{"formula": "cubic zinc-blende GaN with 25% of the cations substituted by Ca and 12.5% by Ta", "case": "fully relaxed Ga30Ca12Ta6N48 supercell, one special quasi-random structure", "xc": "HSE06 on r²SCAN+rVV10 geometries", "remark": "not checked against measurements", "energy relative to the wurtzite phase [meV per formula unit]": 49.1}
{"formula": "rock-salt GaN doped with 16.7 at.% Sc (cation basis)", "case": "fully relaxed Ga40Sc8N48 supercell, one special quasi-random structure", "xc": "r²SCAN", "remark": "the same calculation in r2SCAN+rVV10 missed its lab check", "energy relative to the wurtzite phase [meV per formula unit]": 649.8}
{"formula": "layered hexagonal (held flat) GaN with compensating vacancies on 2.08% of the cation sites and compensating vacancies on 2.08% of the N sites", "case": "Ga47N47 supercell, cell shape and volume relaxed to zero stress", "xc": "r²SCAN", "remark": "not checked against measurements", "energy relative to the wurtzite phase [meV per formula unit]": 424.2}
{"formula": "cubic zinc-blende GaN with 16.7% of the cations substituted by Mg and 8.33% by Nb", "case": "fully relaxed Ga36Mg8Nb4N48 supercell, one special quasi-random structure", "xc": "r²SCAN", "remark": "not checked against measurements", "energy relative to the wurtzite phase [meV per formula unit]": 79.8}
{"formula": "zinc blende Al0.67Sc0.33N with Y on 8.33% of the cation sites", "case": "stress-free, one quasi-random Al28Sc16Y4N48 cell", "xc": "r²SCAN+rVV10", "remark": "not checked against measurements", "energy relative to the wurtzite phase [meV per formula unit]": 132.7}
{"formula": "zinc blende GaN with La on 8.33% of the cation sites", "case": "stress-free, one quasi-random Ga44La4N48 cell", "xc": "LDA", "remark": "not checked against measurements; sensitive to the k-mesh or electronic state", "energy relative to the wurtzite phase [meV per formula unit]": 14.7}
{"formula": "cubic zinc-blende Al0.75Sc0.25N with 4.17% of the cations substituted by In", "case": "fully relaxed Al34Sc12In2N48 supercell, one special quasi-random structure", "xc": "LDA", "remark": "not checked against measurements", "energy relative to the wurtzite phase [meV per formula unit]": 92.4}
{"formula": "GaN:Zn,Ta (8.33 and 4.17 cat%, respectively), layered hexagonal structure with the layers fixed flat", "case": "fully relaxed Ga42Zn4Ta2N48 supercell, one special quasi-random structure", "xc": "HSE06 on r²SCAN+rVV10 geometries", "remark": "not checked against measurements", "energy relative to the wurtzite phase [meV per formula unit]": 415.1}
{"formula": "zinc blende AlN with In on 8.33% of the cation sites", "case": "stress-free, one quasi-random Al44In4N48 cell", "xc": "GGA-PBEsol", "remark": "not checked against measurements", "energy relative to the wurtzite phase [meV per formula unit]": 24.3}
{"formula": "Hf-substituted Al0.67Sc0.33N in the rocksalt structure (cation-site occupancy: 18.8% Hf, 6.25% compensating vacancies)", "case": "fully relaxed Al20Sc16Hf9N48 supercell, one special quasi-random structure", "xc": "r²SCAN+rVV10", "remark": "this method missed its lab check", "energy relative to the wurtzite phase [meV per formula unit]": -61.4}
{"formula": "layered hexagonal AlN alloyed with Ga (33.3% of the cation sublattice), flat layers imposed", "case": "fully relaxed Al32Ga16N48 supercell, one special quasi-random structure", "xc": "LDA", "remark": "not checked against measurements", "energy relative to the wurtzite phase [meV per formula unit]": 322.1}
{"formula": "O-doped rock-salt (Fm3̄m) Al0.75Sc0.25N with 6.25% O on the anion sublattice and 2.08% charge-compensating vacancies on the cation sublattice", "case": "fully relaxed Al35Sc12N45O3 supercell, one special quasi-random structure", "xc": "r²SCAN+rVV10", "remark": "this method missed its lab check", "energy relative to the wurtzite phase [meV per formula unit]": 154.0}
{"formula": "layered hexagonal (held flat) Al0.67Sc0.33N with Mg on 6.25% of the cation sites and compensating vacancies on 2.08% of the N sites", "case": "stress-free, one quasi-random Al29Sc16Mg3N47 cell", "xc": "HSE06 on r²SCAN+rVV10 geometries", "remark": "not checked against measurements", "energy relative to the wurtzite phase [meV per formula unit]": 61.3}
{"formula": "AlN:B,Y (12.5 and 12.5 cat%, respectively), layered hexagonal structure with the layers fixed flat", "case": "fully relaxed Al36B6Y6N48 supercell, one special quasi-random structure", "xc": "LDA", "remark": "not checked against measurements", "energy relative to the wurtzite phase [meV per formula unit]": 242.1}
{"formula": "cubic zinc-blende GaN with 25% of the cations substituted by Ca and 25% by Zr", "case": "fully relaxed Ga24Ca12Zr12N48 supercell, one special quasi-random structure", "xc": "HSE06 on r²SCAN+rVV10 geometries", "remark": "not checked against measurements", "energy relative to the wurtzite phase [meV per formula unit]": 112.8}
{"formula": "layered hexagonal GaN alloyed with Gd (16.7% of the cation sublattice), flat layers imposed", "case": "fully relaxed Ga40Gd8N48 supercell, one special quasi-random structure", "xc": "GGA-PBEsol", "remark": "not checked against measurements", "energy relative to the wurtzite phase [meV per formula unit]": 347.1}